Crystal & Space group & System & Method & Remark & Result \\
\hline
YCsTeSe & R3m, No. 160 & - & DFT (r2SCAN) & - & effective mass of electrons 0.54 mₑ \\
Al$_{2}$Co$_{3}$Mo$_{3}$ & R32, No. 155 & P = 12 GPa & DFT (r2SCAN) & - & lowest zone-centre optic mode frequency (negative when imaginary) 86.30 cm⁻¹ \\
Cs$_{4}$Br$_{2}$IClF$_{4}$ & Amm2, No. 38 & - & DFT (r2SCAN) & - & effective mass of electrons 1.88 mₑ \\
Sc$_{2}$N & P6$_{3}$mc, No. 186 & - & DFT (PBEsol) & - & basal-plane ρλ 12.78 10⁻¹⁶ Ω m²; ρ × λ parallel to the c axis 23.75 10⁻¹⁶ Ω m²; ν$_{H}$ 0.276; longitudinal acoustic velocity (polycrystalline average) 6.968 km s⁻¹; polycrystalline shear wave velocity 3.877 km s⁻¹; θ$_{D}$ from elastic constants 513.9 K \\
Sn2GePb5 & Cmm2 & +2% biaxial strain in the (001) plane & DFT (PBEsol) & without LO-TO splitting & highest-frequency Γ mode without LO–TO splitting 182 cm⁻¹ \\
Pd$_{3}$PtSr$_{2}$ & R$\bar{3}$m, No. 166 & +1.6% biaxial strain in (10$\bar{1}$0), no Poisson relaxation & DFT (r2SCAN) & - & density of electronic states g(E) within roughly 0.2 eV on either side of the Fermi level 0.454 states/eV per atom; ΔE vs. the undeformed cell 7.059 meV per atom; average in-plane stress (tensile positive) 3.342 GPa \\
AgLaZnIn2 & I4mm & - & DFT (r2SCAN) & - & ρ × λ parallel to the c axis 17.56 10⁻¹⁶ Ω m² \\
PtAl3 & P-3m1 & on the lattice of CuAl3 & DFT (PBEsol) & - & basal-plane ρλ 9.609 10⁻¹⁶ Ω m²; ρ × λ parallel to the c axis 6.679 10⁻¹⁶ Ω m² \\
CoAl3 & Cmcm & - & DFT-LDA & - & density of electronic states g(E) within roughly 0.2 eV on either side of the Fermi level 0.437 states/eV per atom \\
CaZrIr2 & P4/mmm & -3% biaxial strain in the (001) plane & DFT (PBEsol) & - & density of electronic states g(E) within roughly 0.2 eV on either side of the Fermi level 0.347 states/eV per atom; ΔE vs. the undeformed cell 25.43 meV per atom; average in-plane stress (tensile positive) -7.144 GPa \\
ordered In$_{0.2}$Al$_{0.8}$P$_{0.2}$As$_{0.8}$ & Cm, No. 8 & - & r²SCAN+D3(BJ)+SOC & doubtful: it includes the strain energy of another functional's geometry & formation energy -0.57 eV atom⁻¹ \\
TlSe-type KInS2 & I4/mcm & - & CAM-B3LYP & - & calculated band gap 5.98 eV \\
ordered CuBS$_{1.5}$Se$_{0.5}$ & C2, No. 5 & (001) plane strained biaxially by -2% & hybrid DFT (HSE06) & - & calculated E$_{g}$ (direct) 2.508 eV \\
Y6InBiO2 & Fm-3m & - & hybrid DFT (HSE06) & - & density of electronic states g(E) within roughly 0.4 eV on either side of the Fermi level 0.735 states/eV per atom \\
Al4Si3GeP4 & Cm & - & AK13 & - & effective mass of electrons 0.41 mₑ \\
SrCo2Sn2 & I4/mmm & - & hybrid DFT (HSE06) & - & formation energy 0.04 eV atom⁻¹ \\